Simulation summary

V_O with added N near the a-HfO2/a-InGa3Zn2O8 interface, 2.0 Å into the amorphous HfO2 from interface 1 by HISS (remark: one site in one model; one charge is only metastable; includes a wider rearrangement of the stack; the same calculation in HSE06 missed its lab check) -> thermodynamic charge-state transition energy (+3/+2) measured from the valence band top of amorphous InGa3Zn2O8 3.85 eV, thermodynamic charge-state transition energy (+1/0) measured from the valence band top of amorphous InGa3Zn2O8 3.82 eV